Simulation summary

Crystal	Symmetry	Case	Functional	Result
Sr₂SnS₄	#40	-	DFT-PBEsol	first-shell S bond distance (max.) 2.431 Å
InSbI6	R3	on the lattice of BiSbI6	PBE+D3(BJ)	mean nearest-neighbor separation 2.965 Å; average nearest-neighbor distance at the 6-coordinate In site 2.956 Å
PbCdF₄	#123	-	DFT-PBE	C13 55.53 GPa; C33 140.3 GPa; C44 8.47 GPa; νH 0.391; isotropic aggregate VP 3.865 km s⁻¹; polycrystalline shear wave velocity 1.637 km s⁻¹
Sc3AlO6	R3	-	DFT-HSE06	computed bandgap 6.19 eV